At the PBE+D3 level, Cd₄TeS₃ (space group Cm, #8) (remark: doubtful: it includes the strain energy of another functional's geometry) shows an energy of mixing from CdS and CdTe in the P63mc structure of 34.81 meV/atom.